Relaxed structures from a DFT study of the aqueous cleavage of the Si-H bond of Si(OSiH3)2(SiH3)-H (a cluster model of silicon's native oxide) by water (helped by H3PO4); 3 further explicit waters

They can include metastable forms and fragments. Learned potentials proposed many of the starting structures.

The reactants' complex (21 H, 10 O, 1 P and 4 Si atoms, singlet), relaxed in B3LYP-D4 in a continuum of water:
36
pbc="F F F"
Si -0.253 -0.825 -3.303
O 0.242 0.078 -1.99
Si 1.657 0.78 -1.46
Si 3.109 -0.797 -0.511
O 1.237 1.874 -0.329
Si 0.858 3.411 0.125
H 2.259 1.475 -2.627
O 0.188 -2.855 -0.376
O -3.048 -1.274 0.719
P -1.927 -0.21 0.95
O -2.57 0.687 2.045
O -1.847 0.697 -0.348
O -0.587 -0.786 1.279
O -2.442 -3.225 -0.829
O 1.146 0.725 2.787
O -1.032 2.193 3.408
H -0.253 0.039 -4.507
H -1.62 -1.299 -3.007
H 0.671 -1.962 -3.505
H 2.608 -1.292 0.793
H 4.424 -0.134 -0.296
H 3.307 -1.942 -1.437
H 1.009 4.323 -1.035
H -0.54 3.444 0.61
H 1.774 3.825 1.212
H 0.621 -3.546 0.147
H 0.019 -2.119 0.257
H -2.826 -2.043 0.072
H -1.951 1.333 2.564
H -1.084 0.486 -0.943
H -1.45 -3.195 -0.755
H -2.639 -3.016 -1.756
H 0.602 0.121 2.226
H 1.446 0.179 3.529
H -0.959 3.09 3.047
H -0.15 1.761 3.247

The products' complex (21 H, 10 O, 1 P and 4 Si atoms, singlet), relaxed in B3LYP-D4 in a continuum of water:
36
pbc="F F F"
Si 1.727 2.083 -0.185
O 1.689 0.459 0.173
Si 1.652 -0.985 -0.62
Si 3.43 -2.3 0.121
O 1.734 -0.691 -2.218
Si 1.025 -0.59 -3.704
H -3.331 3.132 -2.191
O -0.991 1.932 2.854
O -1.652 1.462 0.453
P -2.633 0.286 0.159
O -3.982 0.898 -0.399
O -2.931 -0.575 1.331
O -2.036 -0.469 -1.087
O 0.889 -0.001 2.977
O -0.767 -2.045 2.08
O 0.189 -1.697 -0.362
H 0.831 2.376 -1.325
H 1.295 2.813 1.024
H 3.115 2.466 -0.537
H 4.716 -1.601 -0.132
H 3.437 -3.604 -0.59
H 3.292 -2.546 1.58
H 0.545 0.795 -3.923
H -0.115 -1.534 -3.782
H 2.042 -0.938 -4.722
H -1.435 1.661 1.448
H -0.296 1.233 3.005
H -1.701 1.736 3.485
H -3.878 1.555 -1.115
H -0.967 -2.923 2.438
H -1.181 -0.959 -0.886
H 0.339 -0.795 2.788
H -1.634 -1.597 1.912
H -3.636 2.702 -2.743
H -0.096 -1.931 0.57
H 1.316 0.188 2.121

An intermediate (21 H, 10 O, 1 P and 4 Si atoms, singlet), relaxed in B3LYP-D4 in a continuum of water:
36
pbc="F F F"
Si -3.297 -1.684 0.443
O -1.76 -1.102 0.494
Si -0.82 -0.328 -0.962
Si 0.518 -2.254 -0.843
O 0.096 0.402 -2.313
Si -0.497 1.108 -3.672
H -2.091 -0.36 -1.745
O -1.722 1.646 2.553
O 3.714 1.316 2.355
P 2.535 0.594 1.581
O 3.147 -0.186 0.38
O 1.661 1.758 1.012
O 1.849 -0.306 2.551
O -0.663 -0.741 2.72
O 2.727 0.721 -1.933
O -0.565 1.069 -0.016
H -3.623 -2.255 1.774
H -4.275 -0.609 0.128
H -3.437 -2.748 -0.585
H 0.945 -2.572 0.546
H 1.731 -2.272 -1.706
H -0.334 -3.398 -1.289
H 0.643 1.671 -4.437
H -1.45 2.204 -3.348
H -1.207 0.122 -4.528
H -2.665 1.734 2.765
H -1.293 2.421 2.95
H 4.312 1.851 1.803
H 2.999 0.199 -0.579
H -1.119 1.158 0.785
H -1.075 -0.992 1.786
H 0.348 -0.602 2.617
H 1.752 0.594 -2.105
H 3.18 0.18 -2.598
H -1.049 0.175 2.873
H 0.787 1.485 0.542

An intermediate (21 H, 10 O, 1 P and 4 Si atoms, singlet), relaxed in B3LYP-D4 in a continuum of water:
36
pbc="F F F"
Si -4.107 -1.358 0.555
O -2.545 -0.867 0.573
Si -1.435 -0.45 -0.845
Si -0.273 -2.425 -0.32
O -0.295 0.029 -2.151
Si -0.663 0.658 -3.623
H -2.587 -0.521 -1.794
O 4.808 2.559 0.845
O 2.88 1.881 2.368
P 1.695 1.1 1.755
O 2.161 -0.154 0.983
O 0.953 2.056 0.785
O 0.845 0.684 2.963
O -1.309 -0.544 2.917
O 2.277 0.05 -1.491
O -1.184 1.084 -0.106
H -4.53 -1.643 1.95
H -5.004 -0.315 -0.012
H -4.282 -2.595 -0.254
H 0.024 -2.556 1.132
H 0.998 -2.668 -1.058
H -1.18 -3.564 -0.659
H 0.603 1.049 -4.292
H -1.536 1.857 -3.503
H -1.366 -0.336 -4.476
H 4.486 2.917 0.001
H 5.352 1.792 0.6
H 3.649 2.145 1.735
H 2.247 -0.077 -0.074
H -1.782 1.214 0.647
H -1.773 -0.683 2.041
H -1.16 -1.433 3.276
H 1.32 0.027 -1.786
H 2.696 -0.727 -1.892
H -0.072 0.146 2.864
H 0.09 1.668 0.347

An intermediate (21 H, 10 O, 1 P and 4 Si atoms, singlet), relaxed in B3LYP-D4 in a continuum of water:
36
pbc="F F F"
Si 4.366 -0.931 1.511
O 2.917 -0.888 0.759
Si 1.782 0.175 0.029
Si 1.989 -0.791 -2.096
O 0.463 -0.358 0.953
Si 0.514 -1.534 2.141
H 2.372 1.459 0.463
O -3.463 3.297 -0.547
O -1.643 0.223 -1.931
P -2.671 -0.062 -0.888
O -3.965 0.807 -0.952
O -2.098 0.177 0.563
O -3.262 -1.511 -0.964
O -1.457 -3.388 -0.946
O -0.997 3.245 0.736
O 0.422 1.543 -0.886
H 4.352 -2.009 2.532
H 5.453 -1.212 0.537
H 4.655 0.365 2.18
H 1.323 -0.077 -3.216
H 3.431 -0.938 -2.438
H 1.411 -2.165 -2.026
H 1.423 -1.151 3.244
H 0.897 -2.85 1.585
H -0.871 -1.612 2.659
H -3.347 3.788 -1.376
H -2.582 3.33 -0.1
H -0.333 1.106 -1.365
H -3.794 1.811 -0.819
H -1.111 0.033 0.663
H -2.562 -2.247 -0.959
H -0.598 -3.057 -1.258
H -0.606 4.116 0.914
H -1.119 2.841 1.611
H -0.008 2.182 -0.266
H -1.285 -3.717 -0.049
